[PBEsol] rhombohedral ScNiCr₂O₆ (R3, rhombohedral), -2.4% uniaxial deformation along [112̄0]: density of states within about 0.2 eV of the Fermi level = 0.490 states/eV per atom, spin polarisation near the Fermi level = 99.93 %, largest spin moment on one atom = 2.424 μB, energy relative to the unstrained cell = 3.899 meV/atom, uniaxial stress, positive in tension = -5.188 GPa
[LDA] cubic AuCu (Pm3̄m, cubic), ε_biax = -1.2% in the (001) plane: density of states within about 0.2 eV of the Fermi level = 0.309 states/eV per atom, mean Fermi velocity = 10.65 10⁵ m/s